Computed values

compound & case & theory & remark & result \\
\hline
pristine cobalt (0001) substrate & surface Co atom (bonded to H and 9 Co, and to Si of the adsorbate; 0.1 Å above the adsorbate-free surface's top heavy atom; one of 3 alike) beside reacted SiH4 (split into SiH3 (on Co) and H (on Co)), at a coverage of 1.19/nm² & PBEsol ΔSCF on r2SCAN+rVV10 geometries & its lab check passed, but had no case like this; other products may be lower; about the mean of a spin-split line & XPS chemical shift of Co 2p3/2 from the substrate component 0.00 eV \\
clean Si-Co-Si trilayer-terminated CoSi2(111) & surface Co atom (bonded to 7 Si, and to Ge of the adsorbate; 0.4 Å below the adsorbate-free surface's top heavy atom) beside reacted GeCl4 (split into Cl3Ge (on Co and Si) and Cl (on Co and Si)), at a coverage of 0.91/nm² & r2SCAN ΔSCF on r2SCAN+rVV10 geometries & its lab check passed, but had no case like this; other products may be lower & XPS chemical shift of Co 2p3/2 from the substrate component 0.17 eV; Co 2p3/2 BE shift from the substrate line (initial-state part only) 0.29 eV; final-state contribution to the Co 2p3/2 core-level shift relative to the substrate peak -0.12 eV \\